Computed values

We ran PBE0-D3(BJ)/SMD//B3LYP-D4 with no outer waters and a literature proton hydration energy on the deprotonation of [RuF3(H2O)3] to [RuF3(OH)(H2O)2]⁻ and H⁺ in aqueous solution (remark: the same calculation in ωB97M-V/SMD missed its lab check; the method's mean absolute error on like measurements is 4.1 log units) and found that its dissociation constant (pKa, 25 °C) is 7.7.
We ran r2SCAN-D4/SMD//B3LYP-D4 with 12 explicit outer waters on the aqueous equilibrium [Au(NH3)2(H2O)2]³⁺ ⇌ [Au(NH3)2(OH)(H2O)]²⁺ + H⁺ (remark: the same calculation in ωB97M-V/SMD missed its lab check; the method's mean absolute error on like measurements is 2.6 log units; a structure keeps a stray imaginary mode) and found that its dissociation constant (pKa, 25 °C) is -2.8.
We ran ωB97M-V/SMD//B3LYP-D4 with 12 explicit outer waters on the aqueous equilibrium [CoCl4(H2O)2]⁻ ⇌ [CoCl4(OH)]²⁻ + H2O + H⁺ (remark: this method missed its lab check; the method's mean absolute error on like measurements is 1.6 log units; a closed shell was kept, though an open one is lower) and found that its dissociation constant (pKa, 25 °C) is 10.1 and its ΔrG⦵(25 °C) is 57.7 kJ/mol.
We ran ωB97M-V/SMD//B3LYP-D4 with 12 explicit outer waters plus a DLPNO-CCSD(T) correction found without them on the loss of H⁺ from [Al(C2O4)(H2O)4]⁺ to give [Al(C2O4)(OH)(H2O)3] in water (ligand, in any protonation state: oxalate) (remark: the same calculation in ωB97M-V/SMD missed its lab check; the method's mean absolute error on like measurements is 1.9 log units) and found that its dissociation constant (pKa, 25 °C) is 8.6.
When the aqueous equilibrium [Pd(NH3)(H2O)3]²⁺ ⇌ [Pd(NH3)(OH)(H2O)2]⁺ + H⁺ is calculated with ωB97M-V/SMD//B3LYP-D4 with no outer waters and a literature proton hydration energy (remark: this method missed its lab check; the method's mean absolute error on like measurements is 4.1 log units), the dissociation constant (pKa, 25 °C) is -0.3 and the ΔrG⦵(25 °C) is -1.6 kJ/mol.
When the loss of H⁺ from [CrF2(H2O)4]⁺ to give [CrF2(OH)(H2O)3] in water is calculated with r2SCAN-D4/SMD//B3LYP-D4 with no outer waters and a literature proton hydration energy (remark: the same calculation in ωB97M-V/SMD missed its lab check; the method's mean absolute error on like measurements is 4.0 log units), the dissociation constant (pKa, 25 °C) is 4.3.
When [Ge(H2PO4)(OH)3(H2O)] = [Ge(HPO4)(OH)3]⁻ + H2O + H⁺ in water (ligand, in any protonation state: phosphate) is calculated with ωB97M-V/SMD//B3LYP-D4 with 12 explicit outer waters (remark: this method missed its lab check; the method's mean absolute error on like measurements is 1.6 log units), the dissociation constant (pKa, 25 °C) is 4.4 and the ΔrG⦵(25 °C) is 24.8 kJ/mol.
When the deprotonation of [CoF3(H2O)3] to [CoF3(OH)(H2O)2]⁻ and H⁺ in aqueous solution is calculated with ωB97M-V/C-PCM//B3LYP-D4 with no outer waters and a literature proton hydration energy (remark: the same calculation in ωB97M-V/SMD missed its lab check; a species may have a lower form), the dissociation constant (pKa, 25 °C) is 5.7.
When the aqueous equilibrium [Ni(C2H3N3)(H2O)5]²⁺ ⇌ [Ni(C2H2N3)(H2O)5]⁺ + H⁺ (ligand, in any protonation state: 1,2,4-triazole) is calculated with ωB97M-V/SMD//B3LYP-D4 with no outer waters and a literature proton hydration energy (remark: this method missed its lab check; the method's mean absolute error on like measurements is 4.1 log units), the dissociation constant (pKa, 25 °C) is 4.2 and the ΔrG⦵(25 °C) is 23.9 kJ/mol.
We ran PBE0-D3(BJ)/SMD//B3LYP-D4 with no outer waters and a literature proton hydration energy on the dissociation of [CuF3(H2O)]⁻ into [CuF3(OH)]²⁻ and H⁺ in water (remark: the same calculation in ωB97M-V/SMD missed its lab check; the method's mean absolute error on like measurements is 4.1 log units) and found that its dissociation constant (pKa, 25 °C) is 15.3.
We ran ωB97M-V/SMD//B3LYP-D4 with 12 explicit outer waters plus a DLPNO-CCSD(T) correction found without them on the aqueous equilibrium [Pd(OH)3(H2O)]⁻ ⇌ [Pd(OH)4]²⁻ + H⁺ (remark: the same calculation in ωB97M-V/SMD missed its lab check; the method's mean absolute error on like measurements is 1.9 log units) and found that its dissociation constant (pKa, 25 °C) is 12.4.
We ran PBE0-D3(BJ)/SMD//B3LYP-D4 with 12 explicit outer waters on the aqueous equilibrium [Ru(C2H4NO2)(H2O)4]²⁺ ⇌ [Ru(C2H4NO2)(OH)(H2O)3]⁺ + H⁺ (ligand, in any protonation state: glycinate) (remark: the same calculation in ωB97M-V/SMD missed its lab check; the method's mean absolute error on like measurements is 2.2 log units) and found that its dissociation constant (pKa, 25 °C) is -2.1.
When the aqueous deprotonation reaction [ZnCl(H2O)5]⁺ → [ZnCl(OH)(H2O)2] + H⁺ + 2 H2O is calculated with r2SCAN-D4/SMD//B3LYP-D4 with no outer waters and a literature proton hydration energy (remark: the same calculation in ωB97M-V/SMD missed its lab check; the method's mean absolute error on like measurements is 4.0 log units), the dissociation constant (pKa, 25 °C) is 7.1.
We ran LC-ωPBE-D3(BJ)/SMD//B3LYP-D4 with no outer waters and a literature proton hydration energy on the dissociation of [NbOF3(OH)(H2O)]⁻ into [NbOF3(OH)2]²⁻ and H⁺ in water (remark: the same calculation in ωB97M-V/SMD missed its lab check; the method's mean absolute error on like measurements is 4.1 log units) and found that its dissociation constant (pKa, 25 °C) is 13.3.
When the aqueous equilibrium C6H22N4⁴⁺ ⇌ C6H21N4³⁺ + H⁺ (ligand, in any protonation state: triethylenetetramine) is calculated with PBE0-D3(BJ)/SMD//B3LYP-D4 with no outer waters and a literature proton hydration energy (remark: the same calculation in ωB97M-V/SMD missed its lab check; the method's mean absolute error on like measurements is 3.8 log units), the dissociation constant (pKa, 25 °C) is 1.5.
When the aqueous equilibrium [Ni(SO4)(H2O)5] ⇌ [Ni(SO4)(OH)(H2O)4]⁻ + H⁺ (ligand, in any protonation state: sulfate) is calculated with r2SCAN-D4/SMD//B3LYP-D4 with 12 explicit outer waters (remark: the same calculation in ωB97M-V/SMD missed its lab check; the method's mean absolute error on like measurements is 2.6 log units), the dissociation constant (pKa, 25 °C) is 7.9.